Calculated properties

When orthorhombic GaTa (Cmcm) is calculated with r²SCAN, the density ρ is 12.87 g cm⁻³, the energy above the convex hull of competing phases is 52 meV/atom, the E$_{coh}$ is 5.67 eV atom⁻¹ and the density of states at the Fermi level is 0.21 per eV per atom.